| crystal | space group | theory | E_f [eV per atom] |
|---|---|---|---|
| ZrMoNi11 | Imm2 | DFT-PBE | -0.13 |